DFT-r2SCAN predicts that ScZrFe4 [F-43m] has an enthalpy of formation of -0.21 eV/atom.